Computed values

SCAN gives the neutral point defect Ga_{i} in BaGa (P6_3/mmc, No. 194) (supercell of 24 atoms) (remark: doubtful) a density of states within about 0.4 eV of the Fermi level of 0.745 states/eV per atom. r²SCAN+D3(BJ) gives W2V2S5Se3 (P3m1, No. 156) a density of states within about 0.4 eV of the Fermi level of 0.168 states/eV per atom, a spin polarisation near the Fermi level of -43.15 % and a largest spin moment on one atom of 0.974 μB.